Calculated properties

[r²SCAN+rVV10] monoclinic CrY2K3Se6 in C2/m: absolute difference between majority- and minority-spin VBM energies = 0.05 eV, spin splitting between the conduction band edges = 0.57 eV